compound, symmetry, system, theory, substitution energy E_sub [eV]
trigonal CdHg5S2Te4, P3m1, "phosphorus substituting for tellurium (site 3 of 4), 1 in 12", MACE-MPA-0 (machine-learned potential), 0.83
orthorhombic Cr3Ni5, Cmmm, "copper substituting for nickel (site 1 of 3), 1 in 20", PET-OMat-S (machine-learned potential), 0.33